{"compound": "LaMo2O8Tl", "space_group": "#82", "method": "HSE06 hybrid DFT", "calculated least direct gap [eV]": 3.23, "calculated band gap with spin-orbit coupling [eV]": 3.04}
{"compound": "HfS3Sn", "space_group": "#62", "method": "r2SCAN+rVV10", "calculated least direct gap [eV]": 1.48}
{"compound": "Be3WN4", "space_group": "P-43m", "method": "HSE06 hybrid DFT", "calculated least direct gap [eV]": 4.46, "calculated band gap with spin-orbit coupling [eV]": 4.29}
{"compound": "AgB2LaNa2O6", "space_group": "#14", "method": "HSE06 hybrid DFT", "calculated least direct gap [eV]": 4.15, "density [g/cm³]": 4.35, "energy above competing phases [meV/atom]": 36}
{"compound": "SSe8", "space_group": "#5", "method": "HSE06 hybrid DFT", "calculated least direct gap [eV]": 1.90}
{"compound": "AlLiSb2Zn", "space_group": "#115", "method": "HSE06 hybrid DFT", "calculated least direct gap [eV]": 1.24, "density [g/cm³]": 4.66, "energy above competing phases [meV/atom]": 52}
{"compound": "Al2AsSb", "space_group": "#115", "method": "HSE06 hybrid DFT", "calculated least direct gap [eV]": 1.33}
{"compound": "BiInO3", "space_group": "#62", "method": "r2SCANh", "calculated least direct gap [eV]": 3.85, "calculated band gap with spin-orbit coupling [eV]": 3.42, "density [g/cm³]": 9.07}
{"compound": "HgP2", "space_group": "#33", "method": "HSE06 hybrid DFT", "calculated least direct gap [eV]": 2.10}
{"compound": "Y2ScIrS6", "space_group": "P21/c", "method": "HSE06 hybrid DFT", "calculated least direct gap [eV]": 1.97, "calculated band gap with spin-orbit coupling [eV]": 1.80}
{"compound": "KNa5O8P2", "space_group": "#4", "method": "r2SCAN meta-GGA", "calculated least direct gap [eV]": 4.74}
{"compound": "Sb2Se5", "space_group": "#9", "method": "HSE06 hybrid DFT", "calculated least direct gap [eV]": 1.05}